Computed values

Task: estimate the r2SCAN+rVV10 with HSE06 band edges result for the AlInP2 (100) [zincblende (110)]/Ga2AsP (100) [zincblende (110)] interface.
Answer: VBO (film − the substrate) -0.455 eV and CBO (film − the substrate) -0.0282 eV